Calculated properties

Crystal	Case	Method	Remark	Quadrupole coupling C_Q of ¹⁷O [MHz]
a-InGaZnO4 at a low density of 4.75 g/cm³	O atom (bonded to 3 In; 3.14 Å from the defect) at an O vacancy (charge +2; the missing O was bonded to 2 In, 1 Ga and 1 Zn; nearest metals Ga at 2.1 Å, In at 2.2 Å, In at 2.7 Å, Zn at 2.9 Å and Ga at 3.1 Å)	LAK on r2SCAN geometries	such values missed their lab check; a learned potential made the glass; includes a lasting rearrangement of the glass	5.11